{"formula": "La2ScTe2S2", "sg": "I4/mmm", "case": "neutral Te-on-S antisite, 35-atom cell, from the pure elements", "xc": "PET-MAD-S 1.6 (machine-learned potential)", "E_f [eV]": 2.51}
{"formula": "CaCu11Si", "sg": "P-1", "case": "neutral Cu vacancy (next to 10 Cu), 26-atom cell, from the pure elements", "xc": "DFT (LDA)", "remark": "doubtful: it includes the strain energy of another functional's geometry", "E_f [eV]": 1.77}
{"formula": "In3AlP2Sb2", "sg": "#42", "case": "neutral In on the Al site (In_Al), 32-atom supercell, elemental reference states", "xc": "DFT-HSE06", "remark": "doubtful: it includes the strain energy of another functional's geometry", "E_f [eV]": 0.47}
{"formula": "In4Al4PAs7", "sg": "#160", "case": "neutral Al-site vacancy (V_Al) (site 3 of 4), 48-atom supercell, elemental reference states", "xc": "r2SCAN+D3(BJ)", "remark": "doubtful: it includes the strain energy of another functional's geometry", "E_f [eV]": 3.92}
{"formula": "Nb2RhCo2", "sg": "#127", "case": "neutral Co-site vacancy (V_Co), 30-atom supercell, elemental reference states", "xc": "TM", "remark": "doubtful: it includes the strain energy of another functional's geometry", "E_f [eV]": 0.91}
{"formula": "RhCu", "sg": "I41/amd", "case": "neutral Cu-on-Rh antisite, 32-atom cell, Cu-rich", "xc": "DFT-HSE06", "remark": "doubtful: it includes the strain energy of another functional's geometry", "E_f [eV]": 0.09}
{"formula": "MgMo4Ir5", "sg": "#123", "case": "neutral Mg-site vacancy (V_Mg), 40-atom supercell, elemental reference states", "xc": "PET-OMat-S (machine-learned potential)", "E_f [eV]": 2.41}
{"formula": "Pb8SSe6Te", "sg": "#65", "case": "neutral Pb-site vacancy (V_Pb) (next to 1 S and 5 Se), 32-atom supercell, elemental reference states", "xc": "TPSS", "remark": "doubtful: it includes the strain energy of another functional's geometry", "E_f [eV]": 2.40}
{"formula": "Zr2B", "sg": "#160", "case": "neutral Zr-site vacancy (V_Zr) (site 1 of 4), Zr-rich limit, 24-atom supercell", "xc": "DFT-r2SCAN", "E_f [eV]": 4.04}
{"formula": "YScAl2N4", "sg": "#10", "case": "neutral Sc on the Al site (Sc_Al) (site 2 of 2), 32-atom supercell, elemental reference states", "xc": "PET-OMat-S (machine-learned potential)", "E_f [eV]": -1.01}
{"formula": "IrPtSi", "sg": "F-43m", "case": "neutral Si interstitial, 48-atom cell, from the pure elements", "xc": "DFT-PBEsol", "remark": "doubtful", "E_f [eV]": -0.19}
{"formula": "Cd4ZnS4Se", "sg": "#8", "case": "neutral Se on the Cd site (Se_Cd) (site 3 of 4), 30-atom supercell, elemental reference states", "xc": "r2SCAN+D4", "E_f [eV]": 3.29}
{"formula": "MgZrRhIn", "sg": "#216", "case": "neutral Mg on the Rh site (Mg_Rh), 32-atom supercell, elemental reference states", "xc": "SCAN+rVV10", "remark": "doubtful: it includes the strain energy of another functional's geometry", "E_f [eV]": 3.71}
{"formula": "ScAg8", "sg": "#139", "case": "neutral Sc self-interstitial (Sc_i), Ag-rich limit, 27-atom supercell", "xc": "r2SCAN+SOC", "remark": "doubtful: it includes the strain energy of another functional's geometry", "E_f [eV]": 4.41}
{"formula": "Ga3Al3As2Sb4", "sg": "Pm", "case": "neutral Ga-on-Sb antisite (site 3 of 4), 24-atom cell, from the pure elements", "xc": "optB88-vdW", "remark": "doubtful: it includes the strain energy of another functional's geometry", "E_f [eV]": 1.34}
{"formula": "Pt3Se4Te2", "case": "neutral Te-site vacancy (V_Te) (site 2 of 2) in a sheet, 27-atom supercell, elemental reference states", "xc": "DFT-r2SCAN", "E_f [eV]": 2.03}
{"formula": "Ba6PtAu2Zn", "sg": "R3", "case": "neutral Pt interstitial, 30-atom cell, from the pure elements", "xc": "PET-OMat-S (machine-learned potential)", "E_f [eV]": -1.39}
{"formula": "CdZnSiO4", "sg": "#8", "case": "neutral O-site vacancy (V_O) (site 2 of 6), 28-atom supercell, elemental reference states", "xc": "DFT-PBEsol", "remark": "doubtful: a reported test of magnetic order or of stability may not show what is said of it", "E_f [eV]": 4.62}
{"formula": "Ca5Pd2Ge", "sg": "#69", "case": "neutral Ca on the Pd site (Ca_Pd) (site 2 of 2), 32-atom supercell, elemental reference states", "xc": "DFT-r2SCAN", "remark": "doubtful: a label or description may not fit the structure that was computed", "E_f [eV]": 3.59}
{"formula": "ZrBr2Cl", "sg": "Amm2", "case": "neutral Br vacancy (site 2 of 3), 32-atom cell, from the pure elements", "xc": "SCAN+rVV10", "remark": "doubtful: it includes the strain energy of another functional's geometry", "E_f [eV]": 4.14}
{"formula": "WRhPt14", "sg": "#123", "case": "neutral Pt-site vacancy (V_Pt) (site 2 of 5), 32-atom supercell, elemental reference states", "xc": "rMS-RPBEl", "remark": "doubtful: it includes the strain energy of another functional's geometry", "E_f [eV]": 1.01}
{"formula": "BiSBr", "sg": "P21/m", "case": "neutral Li interstitial, 24-atom cell, from the pure elements", "xc": "HSE06+D3(BJ)", "remark": "doubtful: it includes the strain energy of another functional's geometry", "E_f [eV]": -1.23}
{"formula": "IrCoNi2Al4", "sg": "#166", "case": "neutral Co on the Ni site (Co_Ni), 32-atom supercell, elemental reference states", "xc": "DFT-HSE06", "remark": "doubtful: it includes the strain energy of another functional's geometry", "E_f [eV]": 0.14}
{"formula": "PdCuIn4", "sg": "I422", "case": "neutral Pd vacancy, 24-atom cell, from the pure elements", "xc": "DFT-HSE06", "remark": "doubtful: it includes the strain energy of another functional's geometry", "E_f [eV]": 1.89}